Calculations on F on O's site next to Ge on Si's site in α-quartz SiO2 [P3221] (charge +1, atom: O with 1 Si at 1.65 Å and 1 Ge at 1.70 Å, 1.7 Å from the defect) with DFT-r2SCAN yield a ground-state Bader charge of O of -1.40 e and a Bader charge difference Δq of O (defective minus pristine crystal) of 0.23 e.

Calculations on an O atom (bonded to Mo, and to Ru of the surface) of intact adsorbed MoOCl4 on Ru(0001) with a quarter monolayer of atomic oxygen adsorbed at hcp hollows in a (2×2) arrangement (coverage 0.99 × 10¹⁴ cm⁻²) with r²SCAN on r²SCAN+rVV10 geometries (remark: at best metastable, as a reacted form is lower) yield a Bader charge on O in the ground state of -0.85 e, a Bader charge of O with the core hole (hole charge included) of -0.63 e and a gain in QTAIM electron population of the adsorbate due to the core hole (exaggerates the charge transfer) of 0.85.

Calculations on a complex of a N dopant on an O site and an O vacancy defect in hafnium silicate [I4_1/amd] (q = -1) with DFT-r2SCAN yield a Bader charge of one O atom 3.2 Å from the defect center of -1.47 e, an average partial charge from Bader analysis of 2 oxygen atoms 3.3 Å away from the defect center of -1.49 e, an average partial charge from Bader analysis of 2 oxygen atoms 3.8 Å away from the defect center of -1.47 e and a Bader charge of one O atom 4.0 Å from the defect center of -1.47 e.

With r²SCAN on r²SCAN+rVV10 geometries, we obtain for an O atom (in ClMoO2; bonded to Mo; one of 2 alike) of the adsorbed product of the step O-H* + MoO2Cl2 → O-MoO2Cl* + HCl on (110) surface of GaAs with one OH group bound to each outermost gallium atom and one hydrogen atom to each outermost arsenic atom (coverage 0.74 × 10¹⁴ cm⁻²) (remark: the surface is metastable, as it has a lower form; the product may have lower forms) a Bader charge on O in the ground state of -0.87 e and an initial-state O 1s CLS range over like atoms (max − min) of 0.08 eV.

With r²SCAN on r²SCAN+rVV10 geometries, we obtain for an O atom (in C5HF6O2; bonded to C, and to Zr of the surface; one of 2 alike) of reacted hexafluoroacetylacetone (enol) (split into C5HF6O2 (on Zr) and H (on O)) on hydroxylated monoclinic ZrO2 (-111) facet with 4.5 μ-OH groups per nm² (coverage 0.75 × 10¹⁴ cm⁻²) (remark: other products may be lower) a Bader charge on O in the ground state of -1.20 e and an initial-state O 1s CLS range over like atoms (max − min) of 0.15 eV.

With r²SCAN on r²SCAN+rVV10 geometries, we obtain for an O atom (in OH; bonded to H, and to 2 Hf of the surface) of reacted acetic acid (split into C2H3O (on Hf and O) and OH (on Hf)) on clean (001) face of HfO2 in the monoclinic phase (coverage 0.95 × 10¹⁴ cm⁻²) (remark: the surface is metastable, as it has a lower form; other products may be lower) a Bader charge on O in the ground state of -1.27 e, a Bader charge of O with the core hole (hole charge included) of -0.80 e and a gain in QTAIM electron population of the adsorbate due to the core hole (exaggerates the charge transfer) of 0.29.

With DFT-r2SCAN, we obtain for Zn on the Ga site in IGZO [P2/m] (Ga and Zn ordered in rows, charge -1, atom: O with 1 Ga at 1.86 Å and 3 Zn at 1.95 to 2.21 Å, 2.0 Å from the defect) a ground-state Bader charge of O of -1.29 e and a Bader charge difference Δq of O (defective minus pristine crystal) of 0.01 e.

Calculations on an Ir dopant on an Al site in corundum (alumina) (q = 0) with DFT-r2SCAN yield an average partial charge from Bader analysis of 6 oxygen atoms 2.0 Å away from the defect center of -1.48 e, a Bader charge of one Al atom 2.6 Å from the defect center of 2.51 e, an average partial charge from Bader analysis of 3 aluminum atoms 2.8 Å away from the defect center of 2.51 e, an average partial charge from Bader analysis of 3 oxygen atoms 3.2 Å away from the defect center of -1.67 e and an average partial charge from Bader analysis of 2 aluminum atoms 3.3 Å away from the defect center of 2.51 e.

Calculations on interstitial O in TiAl [P4/mmm] (most stable site, O next to 1 Al and 4 Ti) with DFT-r2SCAN (remark: run without spin, though r2SCAN would give the crystal moments) yield a partial charge on oxygen from Bader analysis of -1.62 e and a QTAIM atomic basin volume of O of 10.5 Å3.

With DFT-r2SCAN, we obtain for a vacancy of Y next to interstitial H in cubic Y2O3 [Ia-3] (charge -2, on the Y site with 6 O at 2.25 to 2.33 Å, atom: O with 1 H at 0.98 Å and 3 Y at 2.33 to 2.42 Å, 1.0 Å from the defect) a ground-state Bader charge of O of -1.45 e and a Bader charge difference Δq of O (defective minus pristine crystal) of 0.02 e.

Calculations on B on Si's site next to F on O's site in Si2N2O [Cmc21] (charge 0) with DFT-r2SCAN yield a Bader charge of one O atom 4.2 Å from the defect center of -1.64 e.

Calculations on a complex of a N dopant on an O site and an O vacancy defect in rocksalt magnesium oxide (charge -1, atom: O with 6 Mg at 2.06 to 2.15 Å, 3.0 Å from the defect) with DFT-r2SCAN (remark: leaves out electrons in basins with no nucleus) yield a ground-state Bader charge of O of -1.68 e and a Bader charge difference Δq of O (defective minus pristine crystal) of -0.01 e.

With r²SCAN on r²SCAN+rVV10 geometries, we obtain for an O atom (bonded to C, and to Ti of the surface) of intact adsorbed benzaldehyde on (111)-oriented TiN with O on every N site of the next growth layer and H attached to one of every three such O atoms (coverage 1.08 × 10¹⁴ cm⁻²) (remark: an idealized termination; a bond of the surface opens) a Bader charge on O in the ground state of -1.10 e, a Bader charge of O with the core hole (hole charge included) of -0.69 e and a gain in QTAIM electron population of the adsorbate due to the core hole (exaggerates the charge transfer) of 0.56.

With r²SCAN on r²SCAN+rVV10 geometries, we obtain for an O atom (bonded to H and C; donating an H bond to O) of gaseous 2,2,6,6-tetramethyl-3,5-heptanedione (enol) (Hthd) (molecule in isolation) a Bader charge on O in the ground state of -1.23 e and a Bader charge of O with the core hole (hole charge included) of -0.73 e.

Calculations on an O atom (in C5MoO5; bonded to C; one of 5 alike) of reacted Mo(CO)6 (split into C5MoO5 (on Co and Si) and CO (on Co)) on Si-terminated bare CoSi2(111) surface (outermost trilayer Si-Co-Si) (coverage 0.91 × 10¹⁴ cm⁻²) with r²SCAN on r²SCAN+rVV10 geometries (remark: other products may be lower; a charge-transfer final state, so the main line may lie higher) yield a Bader charge of O with the core hole (hole charge included) of -0.71 e and a gain in QTAIM electron population of the adsorbate due to the core hole (exaggerates the charge transfer) of 0.75.

With r²SCAN on r²SCAN+rVV10 geometries, we obtain for an O atom (in C5O5W; bonded to C, and to W of the surface) of the adsorbed product of the step W(CO)6 → W(CO)5* + CO* on bare W(110) surface (coverage 0.88 × 10¹⁴ cm⁻²) (remark: the product may have lower forms) a Bader charge on O in the ground state of -1.13 e, a Bader charge of O with the core hole (hole charge included) of -0.75 e and a gain in QTAIM electron population of the adsorbate due to the core hole (exaggerates the charge transfer) of 0.87.